Computed values

## Ni$_{2}$SrF$_{6}$ (P$\bar{3}$1m), (10$\bar{1}$0) face, outermost layer half a layer of SrF$_{2}$, subsurface Ni
r2SCAN+U results
specific surface energy: 0.8 J m-2

## Ge2PrRh2 (001) surface (I4/mmm), outermost layer Pr, subsurface Ge
r²SCAN results
work function φ: 2.5 eV